- OH-terminated amorphous Al₂O₃ (7.2 OH nm⁻²), reaction O-H* + MoOCl4 → O-MoOCl3* + HCl at a full inhibitor layer of aniline (bound by aniline + OH* → C6H6N* + H2O; 4.5 per nm²), 1.11 nm² supercell, gas pressure 10 Pa: transition-state theory on optB88-vdW//r²SCAN+rVV10 (remark: not checked against measurements; from a constrained structure, not a true saddle; one patch of a glass that a learned potential made; the slab has a lower form; with estimated vibrations) log10 of the reaction probability at 400 °C -23.3
- reaction RhCl(PF₃)₂(g) + SiH₄(g) → Rh(SiH₃)(PF₃)₂(g) + HCl(g): transition-state theory with Eckart tunneling on ωB97M-V//ωB97X-D3(BJ) (remark: not checked against measurements) log₁₀ reaction probability per collision (100 °C, high-pressure limit) -6.0, log₁₀ reaction probability per collision (200 °C, high-pressure limit) -5.5, log₁₀ reaction probability per collision (300 °C, high-pressure limit) -5.1, log₁₀ reaction probability per collision (400 °C, high-pressure limit) -4.8